Calculated properties

Formula	Symmetry	Functional	Fermi-level density of states g(E_F) in the presence of SOC [per eV per atom]
IrLa6Te5	C2/m, #12	r²SCAN+rVV10	0.59
In6PtCa	P4/mmm, #123	DFT (r2SCAN)	0.29
SnFeSr4O8	P4/mmm, #123	r²SCAN+U	0.04
Sn3Ga3Mg8	P-1, #2	DFT (r2SCAN)	0.37
AuAg2Mn	I4/mmm, #139	DFT (r2SCAN)	0.31
IrLa3Sb	Pnma, #62	r²SCAN+rVV10	0.54
La2Au5Zn5	Pmmm	DFT (r2SCAN)	0.56
Pt2EuAs2	P4/nmm, #129	DFT (r2SCAN)	0.84
VAcOSe2	C2/m, #12	DFT (r2SCAN)	0.08
In4Au2Ba3	C2/m, #12	DFT (r2SCAN)	0.63
UAmS3	Pnma	DFT (r2SCAN)	0.79
OsDy2B6	Pbam, #55	DFT (r2SCAN)	0.07